hydroxylated α-cristobalite SiO<sub>2</sub>(101) (single silanols, 4.9 OH/nm²), Hf atom (in Cl3H2HfO3Si; bonded to O and 3 Cl, and to O of the surface) of the adsorbed product of the step Si-O-H* + HfCl4 → Si-O-HfCl3* + HCl (earlier: SiCl4 binds at O-H and loses Cl as HCl, then H2O replaces the grafted group's Cl with OH, releasing HCl (three times)), coverage 0.61 × 10¹⁴ cm⁻² by r²SCAN ΔSCF on r²SCAN+rVV10 geometries (remark: not checked against measurements; the product may have lower forms; less sure for a transition metal in a compound) => E<sub>B</sub>(Hf 4f7/2) − E<sub>B</sub>(Hf 4f7/2 of Hf bonded to 4 Cl in gas-phase HfCl<sub>4</sub>) -1.22 eV, initial-state component of the Hf 4f7/2 binding energy shift with respect to Hf coordinated by 4 Cl atoms in gaseous HfCl<sub>4</sub> -0.66 eV, final-state term of ΔBE(Hf 4f7/2) vs. gas-phase HfCl<sub>4</sub> (reference Hf bonded to 4 Cl) -0.56 eV
hydroxylated monoclinic HfO<sub>2</sub> (-111) facet with 2.3 terminal OH and 2.3 μ-OH groups per nm², Hf atom (in C10H10ClHf; bonded to 10 C and Cl, and to O of the surface) of the adsorbed product of the step O-H* + HfCp2Cl2 → O-Hf(C5H5)2Cl* + HCl, coverage 0.76 × 10¹⁴ cm⁻² by PBEsol ΔSCF on r²SCAN+rVV10 geometries (remark: its lab check passed, but had no case like this; the product may have lower forms; less sure for a transition metal in a compound) => Hf 4f7/2 relative binding energy (substrate line set to zero) 0.16 eV